First-principles data

formula	space group	case	method	result
monoclinic Cu2SnTe3	Cc, No. 9	-2% uniaxial strain along [001]	r2SCAN	mean atomic volume 28.5 Å³/atom
orthorhombic Ca3LaSe4	Cmmm, No. 65	-	r2SCAN	crystal density 4.461 g/cc; avg. NN distance rNN 2.972 Å; lattice constant a 8.478 Å; lattice constant b 11.98 Å; cell parameter along the c axis 4.215 Å; average nearest-neighbor distance at the 6-coordinate Ca site 2.978 Å
tetragonal LiNi2As2	I4/mmm, No. 139	-	PET-OMat-S (machine-learned potential)	enthalpy of formation -0.37 eV/atom
ε-molybdenum trioxide	-	+3% shear strain between [100] and [010]	EV93	median energy of optical transitions 5.410 eV